r2SCAN meta-GGA gives Ru4 Ta3 Zn1 (#123) a mean Bader basin volume V$_{Bader}$ of Ta of 13.0 Å3, a mean Bader basin volume V$_{Bader}$ of Ru of 17.6 Å3 and a mean Bader basin volume V$_{Bader}$ of Zn of 11.3 Å3.
r2SCAN meta-GGA gives LaScPd (P4/nmm) a mean Bader basin volume V$_{Bader}$ of La of 27.9 Å3, a mean Bader basin volume V$_{Bader}$ of Sc of 12.7 Å3 and a mean Bader basin volume V$_{Bader}$ of Pd of 35.0 Å3.
r²SCAN+U predicts that BaVO3 (Cm) has a mean Bader basin volume V$_{Bader}$ of Ba of 21.9 Å3, a mean Bader basin volume V$_{Bader}$ of V of 6.8 Å3 and a mean Bader basin volume V$_{Bader}$ of O of 12.7 Å3.
r²SCAN+U predicts that Cr1 Nd2 O6 Sc1 (#14) has a mean Bader basin volume V$_{Bader}$ of Nd of 16.0 Å3, a mean Bader basin volume V$_{Bader}$ of Sc of 7.9 Å3, a mean Bader basin volume V$_{Bader}$ of Cr of 7.5 Å3 and a mean Bader basin volume V$_{Bader}$ of O of 12.5 Å3.
r2SCAN meta-GGA gives Rb2Au2Pb (C2/c) a mean Bader basin volume V$_{Bader}$ of Rb of 29.5 Å3, a mean Bader basin volume V$_{Bader}$ of Au of 35.0 Å3 and a mean Bader basin volume V$_{Bader}$ of Pb of 37.6 Å3.
r2SCAN meta-GGA gives Co4 Fe3 Ge1 (#123) a mean Bader basin volume V$_{Bader}$ of Fe of 10.7 Å3, a mean Bader basin volume V$_{Bader}$ of Co of 11.6 Å3 and a mean Bader basin volume V$_{Bader}$ of Ge of 13.7 Å3.
r2SCAN meta-GGA predicts that Co1 Nb1 P2 (#62) has a mean Bader basin volume V$_{Bader}$ of Nb of 12.5 Å3, a mean Bader basin volume V$_{Bader}$ of Co of 10.3 Å3 and a mean Bader basin volume V$_{Bader}$ of P of 15.6 Å3.
r2SCAN meta-GGA gives ThFe2Ge2 (I4/mmm) a mean Bader basin volume V$_{Bader}$ of Th of 22.4 Å3, a mean Bader basin volume V$_{Bader}$ of Fe of 13.5 Å3 and a mean Bader basin volume V$_{Bader}$ of Ge of 19.4 Å3.
r²SCAN+rVV10 predicts that Ag1 La1 Ra1 Te3 (#63) has a mean Bader basin volume V$_{Bader}$ of Ag of 23.2 Å3, a mean Bader basin volume V$_{Bader}$ of Ra of 32.9 Å3, a mean Bader basin volume V$_{Bader}$ of La of 23.1 Å3 and a mean Bader basin volume V$_{Bader}$ of Te of 44.0 Å3.
r2SCAN meta-GGA gives In3 Mg3 Ni1 Pd2 (#189) a mean Bader basin volume V$_{Bader}$ of Mg of 6.2 Å3, a mean Bader basin volume V$_{Bader}$ of Ni of 17.9 Å3, a mean Bader basin volume V$_{Bader}$ of Pd of 27.8 Å3 and a mean Bader basin volume V$_{Bader}$ of In of 23.3 Å3.
r2SCAN meta-GGA predicts that C2 Ge1 S1 Ti4 (#187) has a mean Bader basin volume V$_{Bader}$ of Ti of 9.0 Å3, a mean Bader basin volume V$_{Bader}$ of Ge of 22.2 Å3, a mean Bader basin volume V$_{Bader}$ of C of 13.3 Å3 and a mean Bader basin volume V$_{Bader}$ of S of 18.4 Å3.
r2SCAN meta-GGA gives As2 Rh3 Sr2 (#12) a mean Bader basin volume V$_{Bader}$ of Sr of 19.0 Å3, a mean Bader basin volume V$_{Bader}$ of Rh of 21.8 Å3 and a mean Bader basin volume V$_{Bader}$ of As of 21.1 Å3.
r2SCAN meta-GGA gives Ag3 La2 Pd1 Sn4 (#115) a mean Bader basin volume V$_{Bader}$ of La of 24.9 Å3, a mean Bader basin volume V$_{Bader}$ of Pd of 22.7 Å3, a mean Bader basin volume V$_{Bader}$ of Ag of 22.7 Å3 and a mean Bader basin volume V$_{Bader}$ of Sn of 25.4 Å3.
r2SCAN meta-GGA predicts that Mo1 N2 Zr1 (#62) has a mean Bader basin volume V$_{Bader}$ of Zr of 10.7 Å3, a mean Bader basin volume V$_{Bader}$ of Mo of 12.3 Å3 and a mean Bader basin volume V$_{Bader}$ of N of 10.6 Å3.
r2SCAN meta-GGA gives As1 F6 Rb3 (#146) a mean Bader basin volume V$_{Bader}$ of Rb of 27.0 Å3, a mean Bader basin volume V$_{Bader}$ of As of 12.8 Å3 and a mean Bader basin volume V$_{Bader}$ of F of 17.0 Å3.
r2SCAN meta-GGA gives Au4 Ta1 Zn5 (#123) a mean Bader basin volume V$_{Bader}$ of Ta of 17.4 Å3, a mean Bader basin volume V$_{Bader}$ of Au of 19.5 Å3 and a mean Bader basin volume V$_{Bader}$ of Zn of 12.2 Å3.
r²SCAN+U predicts that FeVO$_{4}$-I has a mean Bader basin volume V$_{Bader}$ of Fe of 8.1 Å3, a mean Bader basin volume V$_{Bader}$ of V of 7.5 Å3 and a mean Bader basin volume V$_{Bader}$ of O of 15.5 Å3.
r2SCAN meta-GGA predicts that Fe3Rh2Pt3 (Immm) has a mean Bader basin volume V$_{Bader}$ of Fe of 10.0 Å3, a mean Bader basin volume V$_{Bader}$ of Rh of 14.5 Å3 and a mean Bader basin volume V$_{Bader}$ of Pt of 17.7 Å3.
r2SCAN meta-GGA gives La2FeIr3P4 (P-4m2) a mean Bader basin volume V$_{Bader}$ of La of 19.3 Å3, a mean Bader basin volume V$_{Bader}$ of Fe of 12.2 Å3, a mean Bader basin volume V$_{Bader}$ of Ir of 19.2 Å3 and a mean Bader basin volume V$_{Bader}$ of P of 15.5 Å3.
r2SCAN meta-GGA predicts that Au1 Ge3 La2 (#12) has a mean Bader basin volume V$_{Bader}$ of La of 23.0 Å3, a mean Bader basin volume V$_{Bader}$ of Au of 27.5 Å3 and a mean Bader basin volume V$_{Bader}$ of Ge of 23.3 Å3.
r2SCAN meta-GGA predicts that Li14 Mn2 Se9 (#147) has a mean Bader basin volume V$_{Bader}$ of Li of 3.8 Å3, a mean Bader basin volume V$_{Bader}$ of Mn of 14.9 Å3 and a mean Bader basin volume V$_{Bader}$ of Se of 45.3 Å3.
r2SCAN meta-GGA gives Ho3 Os4 Si13 (#223) a mean Bader basin volume V$_{Bader}$ of Ho of 15.4 Å3, a mean Bader basin volume V$_{Bader}$ of Os of 22.1 Å3 and a mean Bader basin volume V$_{Bader}$ of Si of 15.5 Å3.
r2SCAN meta-GGA gives Ir3 Mn1 (#12) a mean Bader basin volume V$_{Bader}$ of Mn of 9.5 Å3 and a mean Bader basin volume V$_{Bader}$ of Ir of 15.5 Å3.
r2SCAN meta-GGA predicts that H7 Os1 Rb3 (#136) has a mean Bader basin volume V$_{Bader}$ of Rb of 29.8 Å3, a mean Bader basin volume V$_{Bader}$ of Os of 19.3 Å3 and a mean Bader basin volume V$_{Bader}$ of H of 10.5 Å3.